Compound & Space group & Method & Result \\
\hline
CaYZnAl & P4mm & r2SCAN & avg. Im ε$_{inter}$ for λ from 800 to 2500 nm 27 \\
TiPd & P4/mmm & r2SCAN & density of electronic states at ε$_{F}$ 0.82 per eV per atom \\
Ti8C4O3 & C2/m & r2SCAN & compression modulus 223 GPa \\
LiPuBe2H8 & P-3 & r2SCAN & ΔH$_{f}$ -0.33 eV per atom \\
Ba$_{2}$AlIr$_{3}$O$_{12}$ & R$\bar{3}$m & r2SCAN & atomic volume 13.6 Å3/atom \\
BaAc$_{2}$I$_{8}$ & C2/m & r²SCAN+rVV10 & EFG V$_{zz}$ (Ba) 10.2 ×10²¹ V/m²; electric field gradient asymmetry η at the barium nucleus 0.44; Ba quadrupolar coupling magnitude 58.3 MHz; highest pure quadrupole resonance frequency of barium 30.1 MHz; EFG V$_{zz}$ (Ac) -9.13 ×10²¹ V/m²; electric field gradient asymmetry η at the actinium nucleus 0.92 \\
La2Np2O7 & Fd-3m & r2SCAN & average electron effective mass 3.90 m_0 \\
CdTe & Pnma & r²SCAN+rVV10 & C$_{44}$ 15.7 GPa; C$_{55}$ 9.2 GPa; C$_{66}$ 13.2 GPa \\